compound & space group & functional & formation energy [eV per atom] \\
\hline
Sn2PtSe6 & P-31m & r2SCAN+rVV10+SOC & -0.46 \\